First-principles data

polar orthorhombic (Pca21) ZrO2 ((001) film at +2% biaxial strain, uniform polarization reversal through the tetragonal structure) was studied in HSE06 on r2SCAN+rVV10 geometries, where its theoretical band gap (at the transition state) equals 5.77 eV.
Within DFT-LDA, monoclinic (P21/c) HfO2 with Cd on 9.38% of the cation sites and compensating vacancies on 4.69% of the O sites (stress-free, one quasi-random Hf29Cd3O61 cell) (remark: not checked against measurements) is found to have a theoretical band gap (counting any defect levels) of 3.09 eV.
Zn/O co-doped GaN (2.08% Zn on metal sites, 2.08% O on anion sites) constrained to the flat-layered hexagonal geometry (σ = 0, single SQS configuration, Ga47ZnN47O) was studied in DFT-LDA (remark: the same calculation in HSE06 missed its lab check), where its theoretical band gap (counting any defect levels) equals 1.65 eV.
Within HSE06 hybrid DFT, w-GaN:Er with Er at 50% of cation sites (σ = 0, single SQS configuration, Ga24Er24N48) (remark: this method missed its lab check; 4f levels left out) is found to have a theoretical band gap (counting any defect levels) of 2.92 eV.
Within DFT (PBEsol), B1-phase AlN with Dy occupying 16.7% of cation sites (σ = 0, single SQS configuration, Al40Dy8N48) (remark: the same calculation in HSE06 missed its lab check; 4f levels left out) is found to have a theoretical band gap (counting any defect levels) of 1.90 eV.
Within DFT-LDA, a perovskite SrTiO3 supercell of 4 formula units with 1 Ti replaced by Zn and another 2 by Ta (most stable of the configurations tested, unstressed P-1 structure) (remark: not checked against measurements) is found to have a theoretical band gap of 1.18 eV.
Within HSE06 on r2SCAN+rVV10 geometries, rutile TiO2 with 4 Al for Ti and 2 O vacancies in 12 formula units (lowest arrangement found, stress-free, space group Pmma) (remark: not checked against measurements) is found to have a theoretical band gap of 3.75 eV.
Ba-doped polar orthorhombic HfO2 (Pca2₁) with Ba on 3.12% of cation sites and charge-compensating vacancies on 1.56% of O sites ((001) layer biaxially strained by -2%, one Hf31BaO63 quasirandom cell, no configurational averaging) was studied in DFT-LDA (remark: not checked against measurements), where its theoretical band gap (counting any defect levels) equals 3.98 eV.
Within r2SCAN+rVV10, zinc blende AlN with Ca on 4.17% of the cation sites and V on 2.08% of the cation sites (stress-free, one quasi-random Al45Ca2VN48 cell) (remark: the same calculation in HSE06 missed its lab check) is found to have a theoretical band gap (counting any defect levels) of 0.86 eV.
Within r2SCAN meta-GGA, rock salt GaN with Zn on 12.5% of the cation sites and Ti on 12.5% of the cation sites (stress-free, one quasi-random Ga36Zn6Ti6N48 cell) (remark: the same calculation in HSE06 missed its lab check) is found to have a theoretical band gap (counting any defect levels) of 1.44 eV.
Ge-doped monoclinic HfO2 (P21/c) with 25% of cation sites substituted (σ = 0, single SQS configuration, Hf24Ge8O64) was studied in HSE06 on r2SCAN+rVV10 geometries (remark: not checked against measurements; the monoclinic phase is strongly distorted), where its theoretical band gap (counting any defect levels) equals 5.16 eV.
Within HSE06 on r2SCAN+rVV10 geometries, Sn-doped polar orthorhombic ZrO2 (Pca2₁) with Sn on 12.5% of cation sites (zero pressure, single Zr28Sn4O64 SQS realization, uniform (no nucleation or domain walls) switching through the tetragonal phase) is found to have a theoretical band gap (at the transition state) of 5.37 eV.
monoclinic (P21/c) ZrO2 with Ce on 6.25% of the cation sites (clamped to the polar phase's (111) plane at +3% biaxial strain, in its own lowest orientation, one quasi-random Zr30Ce2O64 cell) was studied in DFT-LDA (remark: not checked against measurements), where its theoretical band gap (counting any defect levels) equals 2.32 eV.
Within HSE06 on r2SCAN+rVV10 geometries, gadolinium-doped zinc blende Al0.83Sc0.17N, 8.33 at.% on the cation sublattice (σ = 0, single SQS configuration, Al36Sc8Gd4N48) (remark: this method missed its lab check; 4f levels left out) is found to have a theoretical band gap (counting any defect levels) of 4.01 eV.
Within HSE06 on r2SCAN+rVV10 geometries, Mg-doped polar orthorhombic ZrO2 (Pca2₁) with Mg on 3.12% of cation sites and charge-compensating vacancies on 1.56% of O sites ((111) film with εxx = εyy = +3% in the film plane, one Zr31MgO63 SQS supercell, homogeneous reversal, former spacer layers carrying the polarization afterwards and former polar layers acting as spacers) (remark: the polar phase is strongly distorted) is found to have a theoretical band gap (at the transition state) of 5.33 eV.
P42/nmc HfO2 with 6.25 cation% Ce layered plane by plane into adjacent cation planes normal to the polar phase's b-axis (Hf30Ce2O64 periodic cell, no epitaxial constraint, relaxed lattice) was studied in DFT (PBEsol) (remark: not checked against measurements), where its theoretical band gap (counting any defect levels) equals 2.45 eV.
Within HSE06 on r2SCAN+rVV10 geometries, the (010) 180° DW in polar Pca21-phase HfO2 (with the tetragonal pattern reversed and the polar layers in register, which is locally Pbca, strained across the polar axis by 0% along a and -3% along b) (remark: not checked against measurements) is found to have a theoretical band gap (of a single domain, on the supercell's k-mesh) of 6.08 eV, a theoretical band gap (with the walls, on the supercell's k-mesh) of 6.04 eV, a ΔE_VBM relative to a single domain of -0.02 eV and a conduction band edge energy referenced to the single-domain conduction band edge of -0.06 eV.
Within HSE06 on r2SCAN+rVV10 geometries, Mg-doped polar orthorhombic Hf0.5Zr0.5O2 (Pca2₁) with Mg on 3.12% of cation sites and charge-compensating vacancies on 1.56% of O sites (polar-phase (001) in-plane lattice, ε∥ = 0%, this phase in its lowest-energy epitaxial orientation, single quasirandom Zr16Hf15MgO63 supercell) (remark: not checked against measurements) is found to have a theoretical band gap (counting any defect levels) of 5.26 eV.
Within HSE06 on r2SCAN+rVV10 geometries, orthorhombic Pca2_1 Hf0.5Zr0.5O2 with Al and Si on 12.5% and 6.25% of the cation sites and compensating V_O on 3.12% of the O sites (σ = 0, single SQS configuration, Hf13Zr13Al4Si2O62) (remark: not checked against measurements; the polar phase is strongly distorted) is found to have a theoretical band gap (counting any defect levels) of 4.78 eV.
a perovskite CaTiO3 supercell of 8 formula units with 1 Ti replaced by Al and another 1 by Nb (most stable of the configurations tested, unstressed P-1 structure) was studied in DD-PBE0 on r2SCAN+rVV10 geometries (remark: not checked against measurements), where its theoretical band gap equals 3.75 eV.
Er-doped tetragonal (P42/nmc) HfO2 with Er on 6.25% of cation sites and compensating vacancies on 1.56% of O sites (polar-phase (111) in-plane lattice, ε∥ = +2%, this phase in its lowest-energy epitaxial orientation, single quasirandom Hf30Er2O63 supercell) was studied in r2SCAN meta-GGA (remark: not checked against measurements; the tetragonal cell is distorted, and is tetragonal only on average; 4f levels left out), where its theoretical band gap (counting any defect levels) equals 4.82 eV.
Within HSE06 on r2SCAN+rVV10 geometries, wurtzite-type ZnO ((0001) film, -2% epitaxial strain) (remark: this method missed its lab check) is found to have a theoretical band gap of 2.54 eV.
monolayer GeSe in the SnS structure (armchair-direction strain of +2%, laterally clamped, geometry optimization from a polar state) was studied in PBEsol with spin-orbit coupling (remark: not checked against measurements), where its theoretical band gap equals 0.90 eV.
SrTiO3 (perovskite, 4 f.u. cell, 1 La in place of Sr, 1 Al in place of Ti) ((001) film, biaxial strain ε = -3%, minimum-energy configuration among those sampled, P2) was studied in DD-PBE0 on r2SCAN+rVV10 geometries (remark: not checked against measurements; for one orientation of the dopants), where its theoretical band gap equals 3.68 eV.
Within HSE06 on r2SCAN+rVV10 geometries, Ce-doped polar orthorhombic Hf0.5Zr0.5O2 (Pca2₁) with Ce on 9.38% of cation sites (zero pressure, single Zr15Hf14Ce3O64 SQS realization, uniform (no nucleation or domain walls) switching through the tetragonal phase) is found to have a theoretical band gap (at the transition state) of 4.03 eV.
Ni-doped antipolar orthorhombic Pbca HfO2 with 9.38% Ni on the cation sites and 4.69% charge-compensating O vacancies on the O sites (σ = 0, single SQS configuration, Hf29Ni3O61) was studied in HSE06 on r2SCAN+rVV10 geometries (remark: not checked against measurements; an electronic state is unsure), where its theoretical band gap (counting any defect levels) equals 3.93 eV.
Within HSE06 on r2SCAN+rVV10 geometries, w-AlN:Gd with Gd at 16.7% of cation sites ((0001) thin film, in-plane biaxial strain -3%, one Al40Gd8N48 quasirandom supercell, homogeneous ferroelectric switching along the path through the planar h-BN-like configuration) (remark: 4f levels left out) is found to have a theoretical band gap (at the transition state) of 2.81 eV.
Within HSE06 on r2SCAN+rVV10 geometries, yttrium-doped zinc blende Ga0.75Sc0.25N, 8.33 at.% on the cation sublattice (σ = 0, single SQS configuration, Ga32Sc12Y4N48) (remark: this method missed its lab check) is found to have a theoretical band gap (counting any defect levels) of 3.44 eV.
rutile TiO2 with 2 Ti replaced by La and 1 by W in a supercell of 8 formula units (minimum-energy configuration among those examined, symmetry P1, at zero applied stress) was studied in HSE06 on r2SCAN+rVV10 geometries (remark: not checked against measurements; the rutile cell is partly reconstructed), where its theoretical band gap equals 4.29 eV.
non-polar orthorhombic (Pbcn) Hf0.5Zr0.5O2 with Ti on 6.25% of the cation sites (stress-free, one quasi-random Hf15Zr15Ti2O64 cell) was studied in r2SCAN meta-GGA (remark: not checked against measurements), where its theoretical band gap (counting any defect levels) equals 3.97 eV.
wurtzite GaN with Mg on 25% of the cation sites and Si on 25% of the cation sites (stress-free, one quasi-random Ga24Mg12Si12N48 cell, lowest unconstrained path found for polarization reversal in 48 formula units) was studied in HSE06 on r2SCAN+rVV10 geometries, where its theoretical band gap (at the transition state) equals 2.92 eV.
a bilayer of GaSe-type In2SSe (Se-In-In-S from the bottom) on InSe in AbbA BccB stacking (sites lettered from the bottom, anions in capitals, strained to a common lattice) was studied in HSE06 on r2SCAN+rVV10 geometries (remark: not checked against measurements), where its theoretical band gap equals 1.94 eV.